Simulation summary

Formula	System	Method	Remark	Result
bare Ni(111)	ordered monolayer of the thiol C6H6S (R-SH → RS* + ½ H2, R = phenyl), 3.21 molecules per nm², 1 per cell	r²SCAN+rVV10 on rev-vdW-DF2 geometries	this kind of calculation missed its lab check; such changes were mostly too negative; a ring has leant over, and binds through its carbons	ΔWF upon coating -1.48 eV
adsorbate-free α-Al2O3(1-102)	ordered monolayer of the carboxylic acid C9H18O2 (R-COOH → RCOO* + H*, R = octyl, H* on a surface anion), 2-molecule cell, 2.74 molecules/nm²	rev-vdW-DF2	this kind of calculation missed its lab check; such changes were mostly too negative	work function change upon coating (vacuum level shift, no band bending) -0.99 eV
clean (001) surface of monoclinic HfO2	ordered monolayer of the sulfonic acid C10H5F17O3S (R-SO3H → RSO3* + H*, R = 1H,1H,2H,2H-perfluorodecyl, H* on a surface anion), 1-molecule cell, 3.79 molecules/nm²	r²SCAN+rVV10 on rev-vdW-DF2 geometries	this kind of calculation missed its lab check; such changes were mostly too negative; the surface may rebuild to a lower form	work function change upon coating (vacuum level shift, no band bending) 0.28 eV
bare (0001) surface of θ-TaN ending in an Ta layer	ordered monolayer of the amine C8H19N (R-NH2 → RNH2*, R = octyl), 1-molecule cell, 4.48 molecules/nm²	optB88-vdW on rev-vdW-DF2 geometries	this kind of calculation missed its lab check; such changes were mostly too negative; noisy by about 0.05 eV	ΔWF upon coating -2.85 eV